Relaxed structures from a DFT study of the reaction Rh(EtCp)(cod)* + O* → Rh(EtCp)* + cyclo[CH(O)CH2CH2CHCHCH2CH2CH]* on Rh(211) precovered with 7.9 O per nm²

They can include metastable forms and reference structures, such as a clean host or a free molecule. Learned potentials proposed many of the starting structures, and made any amorphous part.

A slab (O14Rh120), relaxed in rev-vdW-DF2 with the first 60 atoms held:
134
Lattice="13.4753 0 0 -2.6951 13.2031 0 0 0 30" pbc="T T F"
Rh 6.738 0 6
Rh -0.27 1.32 6
Rh 6.199 2.641 6
Rh -0.808 3.961 6
Rh 5.66 5.281 6
Rh -1.347 6.601 6
Rh 5.121 7.922 6
Rh -1.887 9.242 6
Rh 4.582 10.562 6
Rh -2.426 11.883 6
Rh 2.156 0.44 6.778
Rh 8.624 1.76 6.778
Rh 1.617 3.081 6.778
Rh 8.085 4.401 6.778
Rh 1.078 5.721 6.778
Rh 7.546 7.042 6.778
Rh 0.539 8.362 6.778
Rh 7.007 9.682 6.778
Rh 0 11.002 6.778
Rh 6.468 12.323 6.778
Rh 11.05 0.88 7.556
Rh 4.043 2.2 7.556
Rh 10.511 3.521 7.556
Rh 3.504 4.841 7.556
Rh 9.972 6.161 7.556
Rh 2.965 7.482 7.556
Rh 9.433 8.802 7.556
Rh 2.426 10.122 7.556
Rh 8.894 11.443 7.556
Rh 1.887 12.763 7.556
Rh 0 0 8.334
Rh 6.468 1.32 8.334
Rh -0.539 2.641 8.334
Rh 5.929 3.961 8.334
Rh -1.078 5.281 8.334
Rh 5.39 6.601 8.334
Rh -1.617 7.922 8.334
Rh 4.851 9.242 8.334
Rh -2.156 10.562 8.334
Rh 4.312 11.883 8.334
Rh 8.894 0.44 9.112
Rh 1.887 1.76 9.112
Rh 8.355 3.081 9.112
Rh 1.347 4.401 9.112
Rh 7.816 5.721 9.112
Rh 0.808 7.042 9.112
Rh 7.277 8.362 9.112
Rh 0.27 9.682 9.112
Rh 6.738 11.002 9.112
Rh -0.269 12.323 9.112
Rh 4.312 0.88 9.89
Rh 10.78 2.2 9.89
Rh 3.773 3.521 9.89
Rh 10.241 4.841 9.89
Rh 3.234 6.161 9.89
Rh 9.702 7.482 9.89
Rh 2.695 8.802 9.89
Rh 9.163 10.122 9.89
Rh 2.156 11.443 9.89
Rh 8.624 12.763 9.89
Rh 13.195 1.318 10.633
Rh 6.189 2.634 10.625
Rh 11.579 9.243 10.635
Rh 4.558 10.559 10.634
Rh -2.421 11.891 10.637
Rh -0.807 3.952 10.669
Rh 5.645 5.277 10.669
Rh 12.125 6.595 10.666
Rh 5.098 7.922 10.672
Rh 4.015 13.202 10.673
Rh 2.147 0.44 11.399
Rh 8.597 1.758 11.424
Rh 1.601 3.076 11.417
Rh 8.061 4.391 11.418
Rh 1.072 5.724 11.378
Rh 7.527 7.03 11.366
Rh 0.536 8.353 11.401
Rh 6.997 9.665 11.391
Rh -0.012 10.989 11.414
Rh 6.445 12.328 11.393
Rh 11.024 0.885 12.158
Rh 4.011 2.195 12.205
Rh 10.501 3.522 12.184
Rh 3.494 4.849 12.205
Rh 9.967 6.148 12.191
Rh 2.951 7.481 12.246
Rh 9.433 8.78 12.178
Rh 2.397 10.113 12.21
Rh 8.872 11.447 12.16
Rh 1.898 12.767 12.21
Rh 6.48 1.297 13.049
Rh 5.881 3.942 13.034
Rh 5.367 6.601 13.028
Rh 11.797 7.929 12.996
Rh 4.829 9.261 13.034
Rh 11.287 10.613 12.985
Rh 4.327 11.907 13.043
Rh 12.856 2.607 13.069
Rh 12.35 5.231 13.057
Rh 10.745 13.161 13.069
Rh 1.339 4.428 13.701
Rh 7.808 5.748 13.723
Rh 6.779 10.948 13.74
Rh -0.333 12.284 13.666
Rh 8.895 0.413 13.754
Rh 1.876 1.76 13.774
Rh 8.344 3.127 13.831
Rh 7.348 8.367 13.804
Rh 0.18 9.715 13.773
Rh 0.783 7.002 13.894
Rh 9.143 10.123 14.396
O 0.044 1.364 14.491
Rh 10.704 2.22 14.546
O 6.507 2.714 14.47
Rh 9.732 7.565 14.535
O 4.989 10.65 14.482
Rh 8.602 12.655 14.477
Rh 4.231 0.849 14.633
Rh 3.661 3.513 14.578
Rh 10.207 4.855 14.599
Rh 3.34 6.155 14.627
Rh 2.115 11.501 14.639
O -0.046 5.366 14.716
O 6.474 6.852 14.673
O -0.656 8.159 14.659
Rh 2.694 8.793 14.697
O 2.953 13.03 15.346
O 10.016 0.536 15.431
O 1.337 9.94 15.435
O 2.907 1.926 15.529
O 9.416 3.341 15.555
O 3.88 7.732 15.603
O 10.354 6.356 15.776
O 3.917 4.84 15.873
